According to MS2, TaTiK2O6 (space group Fm-3m) has a near-Fermi-level density of states (DOS, window half-width ≈ 0.2 eV) of 0.470 states/eV per atom.
According to rVV10, Ge2In2Te5 (space group P-3m1) has a near-Fermi-level density of states (DOS, window half-width ≈ 0.2 eV) of 0.277 states/eV per atom.
According to OFR2, La2Mg3Ba (space group P4/mmm) (ε_[110] = -1.5%, uniaxial) has a near-Fermi-level density of states (DOS, window half-width ≈ 0.2 eV) of 0.951 states/eV per atom, an E(ε) − E(0) of 1.300 meV/atom and a longitudinal stress in uniaxial tension (+) or compression (−) of -0.676 GPa.
According to DFT-r2SCAN, CrTaSiC3 (space group P3m1) has a near-Fermi-level density of states (DOS, window half-width ≈ 0.2 eV) of 0.348 states/eV per atom, an electron spin polarization in an energy window around EF of -36.11 % and a maximum spin magnetic moment on a single atom of 2.023 μB.